DFT results

Within r2SCAN meta-GGA, an O atom (bonded to 2 Ga and 1 Zn; to 1 In, 2 Ga and 1 Zn without the defect; 3.22 Å from the defect) at interstitial H (charge +1; as a hydroxyl; nearest metals In at 2.6 Å, In at 2.7 Å, Ga at 3.0 Å, Ga at 3.0 Å and Zn at 3.4 Å) in amorphous InGaZnO4 (remark: such values missed their lab check; a learned potential made the glass) is found to have a C_Q(¹⁷O) of 3.75 MHz and an electric field gradient asymmetry parameter of 0.58.